{"formula": "gaseous MoO2Cl2(OH2)", "xc": "PBE0-D3(BJ)", "magnitude of the dipole moment [D]": 4.13, "HOMO energy level [eV]": -9.43, "calculated ΔE_HOMO-LUMO [eV]": 6.36, "zero-point vibrational energy [kJ/mol]": 90.2, "S°(298 K) [J/(mol K)]": 394, "strongest IR band position (harmonic) [cm^-1]": 396}
{"formula": "zinc-blende SiGe", "sg": "No. 216", "case": "v_Si-Hᵢ associate, alloy with ordered site occupancies, energetically preferred defect structure taken separately for each charge", "xc": "HSE06", "remark": "the spin is unsure; not checked against measurements", "hydrostatic strain-induced shift in formation energy for charge state q = -1 at ΔV/V = -1.5%, with EF at the valence band maximum [meV]": -61, "hydrostatic strain-induced shift in formation energy for charge state q = -1 at ΔV/V = +1.5%, with EF at the valence band maximum [meV]": 43, "formation energy relative to the unstrained crystal at -2% biaxial strain in the (001) plane, most stable orientation, defect charge -1, Fermi energy at the valence band edge [meV]": -290, "formation energy relative to the unstrained crystal at +2% biaxial strain in the (001) plane, most stable orientation, defect charge -1, Fermi energy at the valence band edge [meV]": -161, "change in defect formation energy at -1% strain under uniaxial stress along [110] for charge state -1, most favorable orientation, Fermi level at the VBM [meV]": -129, "change in defect formation energy at +1% strain under uniaxial stress along [110] for charge state -1, most favorable orientation, Fermi level at the VBM [meV]": -53}
{"formula": "breakup of surface-bound CH₃CCH into an adsorbed CH₃CC fragment and one hydrogen adatom on the scandium/silicon-terminated (010) face of ScSi (c the shortest axis, b the longest)", "xc": "optB88-vdW//rev-vdW-DF2", "remark": "not checked against measurements", "ΔrE for separately adsorbed species [eV]": -0.04}
{"formula": "α-quartz SiO₂", "case": "Al_Si-v_O associate, q = 0, S = 1/2, approximately C1 symmetry", "xc": "HSE06", "remark": "this charge is never the stable one", "summed spin population Σρ(Al) [electrons]": 0.16, "summed spin population Σρ(O) [electrons]": 0.27, "summed spin population Σρ(Si) [electrons]": 0.57}
{"formula": "isolated Pt adatom on Ta(110)", "xc": "r2SCAN+rVV10", "remark": "this method missed its lab check on barriers", "minimum activation energy for surface diffusion by hopping [eV]": 0.666}
{"formula": "La₃Pd₅Si", "sg": "No. 74", "case": "at the r2SCAN equilibrium geometry, lattice constants ordered a < c < b", "xc": "LAK", "Sharvin conductance per unit area through the (111) plane [×10¹⁵ S/m²]": 0.239}
{"formula": "clean TiN(100) with adsorbed SiI₄", "case": "coverage 0.86 per nm², reacted: split into SiI3 (on Ti) and I (on Ti), 1 I-Si bond opened", "xc": "rev-vdW-DF2", "remark": "the same calculation in r2SCAN+rVV10 missed its lab check; other products may be lower", "E_ads for reactive adsorption from the gas phase (negative if exothermic) [eV]": -3.22}
{"formula": "gas-phase electron-impact dissociative ionization e + Hf(OH)₄ → Hf(OH)₃⁺ + OH + 2e", "xc": "PBE0-D3(BJ)//ωB97X-D3(BJ)", "remark": "not checked against measurements", "0 K thermochemical threshold energy [eV]": 11.89}
{"formula": "alpha-Al₂O₃", "sg": "No. 167", "case": "Ga_Al center, neutral charge state", "xc": "r²SCAN", "Ga–O distance to the 3 nearest O neighbors [Å]": 1.90, "stretching force constant between gallium and each of its 3 nearest oxygen atoms [eV/Å²]": 9.1, "Ga–O distance (4th to 6th nearest O atoms) [Å]": 2.05, "Ga–O stretching force constant for the 4th to 6th nearest O atoms [eV/Å²]": 2.3}
{"formula": "BAs", "sg": "F-43m", "case": "in shear on (111) along [11-2], other stresses relaxed", "xc": "r²SCAN", "effective elastic constant of the slowest sound wave at shear strain γ = 35% [GPa]": 13.5}
{"formula": "gas-phase dissociative ionization e⁻ + Sb(vinyl)3 → Sb(vinyl)2 + C2H3⁺ + 2 e⁻", "xc": "PBE0-D3(BJ)//ωB97X-D3(BJ)", "remark": "not checked against measurements", "0 K thermochemical threshold energy [eV]": 11.30}
{"formula": "diamond cubic Si", "sg": "No. 227", "case": "Zrᵢ center, charge 0, spin 1, about C3v symmetry, nucleus: Si with 4 Si at 2.34 to 2.47 Å and 1 Zr at 2.78 Å, 2.78 Å from the atom with the most spin, mean of 3 alike", "xc": "HSE06", "remark": "the ground state is unsure; not fully relaxed; the isotropic part lacks core polarization", "²⁹Si principal hyperfine coupling constant (smallest in magnitude) [MHz]": 3.13, "²⁹Si A-tensor principal component of second-largest magnitude [MHz]": 4.02, "²⁹Si principal hyperfine coupling constant of largest magnitude [MHz]": -14.4}
{"formula": "LaCo₂B₂", "sg": "No. 139", "case": "DFT-r2SCAN optimised crystal structure", "xc": "r2SCAN with spin–orbit coupling", "⟨vF⟩ [×10⁵ m/s]": 4.36}
{"formula": "InGaZnO₄", "sg": "No. 10", "case": "Si_Ga-Oᵢ associate, Ga and Zn ordered in rows, charge -1, C1 symmetry, local vibrational mode: the highest of 4", "xc": "RPBE at r2SCAN's lattice", "remark": "its lab check passed, but had no case like this", "harmonic frequency [cm^-1]": 909}
{"formula": "3C-SiC", "sg": "F-43m", "case": "interstitial C, 3C polytype, charge +1, spin 1/2, about D2 symmetry, nucleus: Si with 4 C at 1.87 to 1.89 Å, 7.35 Å from the atom with the most spin, mean of 4 alike", "xc": "HSE06", "site spin magnetisation (Voronoi-cell integration) [electrons]": 0.002, "Ns↑ − Ns↓ in the atom's PAW sphere [electrons]": 0.001, "integrated p spin density inside the atomic PAW sphere [electrons]": 0.001}
{"formula": "monoclinic HfO₂", "case": "Ti_Hf-Hᵢ associate, charge +1, C1 symmetry, local vibrational mode: the 2nd highest of 2, a bend or wag of H across its bond to O", "xc": "r²SCAN", "proportion of the vibrational mode's kinetic energy localised on the hydrogen of the defect": 0.94}